First-principles data

W4S3Se5 (Cm), -1.5% uniaxial strain along [010] / PBE+D3(BJ) / longest Se–neighbour distance in the first coordination sphere 2.546 Å / average transverse strain 0.248 %
anatase HfO2 (I41/amd), -0.5% biaxial strain in the (001) plane / DFT (PBEsol) / lowest optical phonon frequency at Γ (imaginary shown as negative) 117.5 1/cm
Al5InWO12 (P1), -0.5% biaxial strain in the (001) plane / HSE06@PBE / theoretical lowest direct bandgap 4.816 eV
Mo3ReS8 (Imm2), -2.4% uniaxial strain along [100] / DFT (LDA) / V/N 16.4 Å3/atom
B2 MnPt (Pm-3m) / DFT (PBEsol) (remark: not the ground state) / maximum atom-resolved spin moment 3.725 μB; vs experimental value: MnPt (P4/mmm): ordered moment = 4.3 μB (for Mn, neutron diffraction)
MoN (P63/mmc), +2% biaxial strain in the (0001) plane / DFT (LDA) / lowest optical phonon frequency at Γ (imaginary shown as negative) 115.5 1/cm
In2GeSiO7 (Cm), +3% biaxial strain in the (001) plane / DFT (PBE) / E_strained − E_unstrained 11.18 meV per atom / average of the two in-plane principal stresses (tension taken as positive) 4.781 GPa
Pb2TiNbO6 (P4/mmm), at 10 GPa / rev-vdW-DF2 / theoretical electronic band gap 0.00 eV
ZrMoN2 (P3m1) / DFT (PBEsol) / density of states within about 0.4 eV of the Fermi energy 0.397 states/eV per atom
ordered In0.5Ga0.5P0.5As0.5 (R3m), +2% biaxial strain in the (0001) plane / HSE06@PBE (remark: doubtful: a single step from semilocal orbitals may not be sound here) / theoretical lowest direct bandgap 0.238 eV
2H-PbI2, -3.6% biaxial strain in the (0001) plane / PBE+D3(BJ) / strain component in the direction normal to (0001) 3.498 %
ZnIn2SiO6 (R-3) / SevenNet-l3i5 (machine-learned potential) / Hill-averaged shear modulus G_H 64.39 GPa / Young's modulus E in the Hill approximation 167.8 GPa / c11 281.1 GPa / c12 137.4 GPa / c13 58.33 GPa / c33 233.5 GPa
ordered HfGa0.5Al0.5 (Cmmm) / DFT (LDA) / density of states within about 0.2 eV of the Fermi energy 0.690 states/eV per atom / Fermi velocity averaged over the Fermi surface 4.523 10⁵ m/s
NbCoTe2, isolated sheet, +1% biaxial strain in its plane / MACE-MPA-0 (machine-learned potential) / lowest optical phonon frequency at Γ (imaginary shown as negative) 21.66 1/cm
ScN (P63/mmc) / DFT (PBE) / energy difference ΔE vs. the rock salt (B1) structure 335.4 meV per atom
AlB4Sb5 (R3m) / DFT (PBE) / density of states within about 0.2 eV of the Fermi energy 0.126 states/eV per atom